First-principles data

| Formula | Symmetry | System | Theory | Remark | Result |
|---|---|---|---|---|---|
| bare Rh(111) | - | surface Rh atom (bonded to 9 Rh, and to C of the adsorbate; 0.1 Å above the adsorbate-free surface's top heavy atom; one of 3 alike) beside intact adsorbed CF, coverage 1.01 per nm² | r2SCAN on r2SCAN+rVV10 geometries | - | Bader charge of Rh (ground state) 0.06 e; Bader charge of Rh (with the core hole, counting its charge) -0.07 e |
| diffusion of the Cu vacancy along the (112)[1-10] symmetric tilt grain boundary in θ-CuAl2 | - | - | r2SCAN | not checked against measurements | segregation energy from the same defect in bulk CuAl2 (negative if bound) -0.79 eV |
| bare Mo(110) surface | - | C atom (in C12H11Mo; bonded to H and 2 C, and to 2 Mo of the surface) of reacted Mo(C6H6)2 (split into C12H11Mo (on Mo) and H (on Mo)), coverage 0.89 per nm² | r2SCAN ΔSCF on r2SCAN+rVV10 geometries | not checked against measurements; other products may be lower | core-level C 1s binding-energy shift (relative to C bonded to H, 2 C and Mo in gaseous Mo(C6H6)2, after adding the adsorbate-free surface's work function) -0.88 eV; initial-state part of the C 1s shift (relative to C bonded to H, 2 C and Mo in gaseous Mo(C6H6)2, after adding the adsorbate-free surface's work function) 1.57 eV; final-state (screening) part of the C 1s shift (relative to C bonded to H, 2 C and Mo in gaseous Mo(C6H6)2, after adding the adsorbate-free surface's work function) -2.45 eV |
| NaCl-type Al0.75Sc0.25N with Zr on 12.5% of cation sites, compensated by 4.17% cation-site vacancies | - | stress-free, one quasi-random Al28Sc12Zr6N48 cell | PBEsol | not checked against measurements | lattice constant a 4.260 Å |
| CH3OH(ad) on a Ru(0001) slab preloaded with 1.3 C5H4Et groups per nm² | - | 1.59 nm² cell | r2SCAN+rVV10//rev-vdW-DF2 | the same calculation in rev-vdW-DF2 missed its lab check on clean surfaces; the clean surface's cell may differ in width | change in adsorption energy from the clean surface (positive if weaker) 0.12 eV |
| titanium silicon carbide | P63/mmc | (10-10) top surface, current in that plane and perpendicular to [-12-10], single crystal with fully diffuse surfaces | r2SCAN + a Boltzmann size-effect model | not checked against measurements; its bulk resistivity comes from a calculation that missed its lab check | thin-film resistivity at 295 K (5 nm thick) 33.4 μΩ cm; thin-film resistivity at 295 K (10 nm thick) 28.9 μΩ cm; thin-film resistivity at 295 K (20 nm thick) 26.3 μΩ cm |
| amorphous InGaZnO_x (In/Ga/Zn molar ratio 1/3/2) | - | Zn atom (bonded to 4 O; 3.87 Å from the defect) at an O vacancy (charge 0; the missing O was bonded to 2 Ga and 1 Zn; nearest metals Ga at 1.6 Å, Ga at 1.7 Å, Zn at 1.8 Å, Ga at 3.7 Å and Zn at 3.9 Å) | r2SCAN | such values missed their lab check; a learned potential made the glass | quadrupole coupling C_Q of ⁶⁷Zn 25.9 MHz; field-gradient asymmetry η 0.42 |
| tetragonal HfO2 (P42/nmc) | - | clamped to the polar phase's (011) plane at +2% biaxial strain, in its own lowest orientation | r2SCAN+rVV10 | the tetragonal cell is distorted, and is tetragonal only on average | mean Born effective charge of Hf 5.17 e; mean Born effective charge of O -2.59 e |
| ligand exchange reaction [SnF3(H2O)3]⁺ + F⁻ → [SnF4(H2O)2] + H2O in water | - | - | ωB97M-V/C-PCM//B3LYP-D4 with no outer waters | the same calculation in ωB97M-V/SMD missed its lab check | log10 of the binding constant at 25 °C 28.2 |
| germanium (100) surface in the 2×1 reconstruction with one hydrogen atom at each end of every dimer | - | etch step (*Ge)2(*GeH)GeH + CF2(g) → (*Ge)(*GeH)GeH-CF2-*Ge (CF2 inserting into the Ge-Ge back bond), 1.28 nm² cell | r2SCAN+rVV10 | - | length of the new Ge-C bond in the product (shorter of two) 1.98 Å; length of the new Ge-C bond in the product (longer of two) 2.03 Å |
| hcp Ru(0001) – MnP-type PtSi(010) heterointerface | - | listed from the bottom up, matched at 16:3 surface cells, strained by up to 2.5%, each crystal's close-packed rows turned from the last one's by 8° | PBEsol+SOC + Landauer transport | the same calculation in r2SCAN missed its lab check on sharp joins of pure metals; an idealized interface; a lower structure may exist | specific resistance 2.46 fΩ m²; mean electron reflection probability (incident from the lower Ru) 85.1 %; mean electron reflection probability (incident from the upper PtSi) 36.9 %; Landauer conductance per area 0.2477 ×10¹⁵ S/m² |
| TiO2 in the rutile structure with F on 4 of the O sites and 1 Ti site left vacant in 8 formula units | - | lowest arrangement found, stress-free, space group C2/m, the ideal rutile cell's axes a ≤ b | PBEsol on r2SCAN+rVV10 geometries | this method missed its lab check | optical permittivity along a 5.85; optical permittivity along b 5.85; optical permittivity along c 6.38 |
| transition state for Al(CH3)3 + B(OH)(OSiH3)2 → Al(OB(OSiH3)2)(CH3)2 + CH4 in the gas phase | - | singlet path; second reactant: a molecular model of boron's hydroxyl; surface modeled: silica | ωB97X-D3(BJ) | - | magnitude of the imaginary frequency 1214 cm-1; Al-H distance (additional bond between the two reactants) 1.82 Å; Al-H Mayer bond order (additional bond between the two reactants) 0.16; total Hirshfeld charge on the first reactant's atoms -0.01 e |
| the Ni vacancy on Ni/Si-terminated δ-Ni2Si(001) | - | ideal cut, lowest-energy termination | PBEsol | the same calculation in r2SCAN missed its lab check on pure metals' adatoms; a lower path may exist; a lower form of the defect may exist; this ideal face wouldn't be stable in equilibrium | migration barrier (across [010]) 1.72 eV; activation energy of diffusion, formation plus migration (across [010], stoichiometric crystal at 300 °C) 2.17 eV |
| TaN(001)/a-Al2O3/TaN(001) stack | - | - | r2SCAN | one small model of the interface | number of Bader electrons gained by the electrode per interface area -0.40 per nm² |
| magnesium oxide | - | substitutional vanadium impurity at the Mg site, neutral, 3 unpaired electrons, 1e20 defects/cm³ | HSE06 (partly with r2SCAN force constants) + T-matrix and Boltzmann transport | the same calculation in r2SCAN missed its lab check; leaves out scattering by the defect's spin or reorientation | lattice thermal conductivity at 200 K 78.2 W/(m K); lattice thermal conductivity at 400 K 36.5 W/(m K); lattice thermal conductivity at 600 K 23.1 W/(m K) |
| amorphous InGaZnO4 | - | O atom (neighbours Ga at 1.88 Å (which has 4 O), Zn at 2.02 Å (3 O), Zn at 2.06 Å (5 O), In at 2.34 Å (3 O); 2.62 Å from the defect) at an O vacancy (charge 0; the missing O was bonded to 1 In, 1 Ga and 1 Zn; nearest metals In at 1.6 Å, Ga at 1.6 Å, Zn at 2.7 Å, Zn at 3.1 Å and Ga at 3.4 Å), 1 eV broadening, energy scale calibrated to ZnO's measured peak | r2SCAN with half a core hole | not checked against measurements; a learned potential made the glass | peak cross-section of the O K-edge absorption (1st of 3 peaks) 1.24 Mb; peak cross-section of the O K-edge absorption (2nd of 3 peaks) 1.07 Mb; peak cross-section of the O K-edge absorption (3rd of 3 peaks) 0.80 Mb |
| the reactant complex of the gas-phase abstraction Si(CH3)3(N(CH3)2) + OH → Si(CH2)(CH3)2(N(CH3)2) + H2O | - | doublet | PW6B95-D3(BJ)//ωB97X-D3(BJ) | not checked against measurements | enthalpy at 298 K relative to the separated reactants -41.5 kJ/mol |
| the gas-phase dissociative ionization e⁻ + MoO2(NMe2)2 → MoO(NMe2)2 + O⁺ + 2 e⁻ | - | - | ωB97M-V//ωB97X-D3(BJ) | not checked against measurements | thermochemical threshold energy at 0 K 20.26 eV |
| nickel | Fm-3m | C in an interstitial position (C_i), ferromagnetic, most stable site, C next to 6 Ni, C taken from CH4 with release of H2 | r2SCAN on rescaled RPBE geometries | the same calculation in RPBE missed its lab check on heats of solution; this functional tends to overestimate metals' moments | solution energy (without zero-point energy) 2.44 eV; solution energy (with zero-point energy from RPBE) 1.88 eV |
| ruthenium aluminide | Pm-3m | step along [011] on the Al-terminated (100) surface, unreconstructed, one layer high, from the vicinal (6 -1 1) surface with terraces 12.6 Å wide, second lowest-energy edge termination in PBEsol at midway chemical potentials, whose least coordinated atom is Al with 4 neighbours, with 1 more Al atom per period than the crystal and its terraces would have, mean over the Al atoms with 9 neighbours within 3.09 Å | PBEsol | - | outward displacement from the bulk site (normal to the vicinal surface) -0.16 Å; mean change in its bond lengths from the bulk -2.2 % |
| Nb4B3C2 | Cmcm | r2SCAN structure, axes c < a < b | LAK | - | ballistic conductance per area (across the (001) plane) 0.435 ×10¹⁵ S/m²; ballistic conductance per area (across the (100) plane) 0.427 ×10¹⁵ S/m²; ballistic conductance per area (across the (010) plane) 0.171 ×10¹⁵ S/m²; ballistic conductance per area (across the (110) plane) 0.426 ×10¹⁵ S/m²; ballistic conductance per area (across the (101) plane) 0.417 ×10¹⁵ S/m²; ballistic conductance per area (across the (011) plane) 0.433 ×10¹⁵ S/m² |
| the reaction AlBr* → Al* + Br* on Al-terminated Al3Ti(110) | - | - | rev-vdW-DF2 | - | Al-Br distance in the transition state (breaking bond) 2.91 Å; magnitude of the transition state's imaginary frequency (rigid slab) 42 cm-1; net Bader charge on the adsorbate in the transition state -0.56 e; zero-point correction to the forward barrier -0.02 eV |
| atomic Si on a single HfS2 sheet (1T polytype, isolated adatom) | - | - | transition-state theory on rev-vdW-DF2 with r2SCAN+rVV10's prefactor | the same calculation in r2SCAN+rVV10 missed its lab check on barriers | rate per path of hopping in the easiest direction (25 °C) 14000 s⁻¹; rate per path of hopping in the easiest direction (100 °C) 770000 s⁻¹; rate per path of hopping in the easiest direction (250 °C) 7.4e+07 s⁻¹; rate per path of hopping in the easiest direction (400 °C) 9.2e+08 s⁻¹ |